Simulation summary

[PBEsol+DMFT] Mo2ZrVSe8 [Pmm2]: long-time d-shell moment in the paramagnet (maximum over sites) = 0.441 μB, highest instantaneous on-site magnetic moment of the d electrons = 1.866 μB, quasiparticle mass renormalisation = 1.248
[PBEsol+DMFT] NbWMo [C2/m, no. 12], under 16 GPa pressure: long-time d-shell moment in the paramagnet (maximum over sites) = 0.016 μB, highest instantaneous on-site magnetic moment of the d electrons = 1.732 μB, quasiparticle mass renormalisation = 1.054